First-principles data

r2SCAN+rVV10 gives polar orthorhombic (Pca21) ZrO2 with Ge on 6.25% of the cation sites ((001) film at 0% biaxial strain, one quasi-random Zr30Ge2O64 cell) a mean Born effective charge of Ge of 4.46 e, a mean Born effective charge of Zr of 5.36 e and a mean Born effective charge of O of -2.65 e. r2SCAN+rVV10 gives polar orthorhombic (Pca21) Hf0.5Zr0.5O2 with Ge on 9.38% of the cation sites (stress-free, one quasi-random Zr15Hf14Ge3O64 cell) a mean Born effective charge of Ge of 4.42 e, a mean Born effective charge of Hf of 5.24 e, a mean Born effective charge of Zr of 5.30 e and a mean Born effective charge of O of -2.60 e.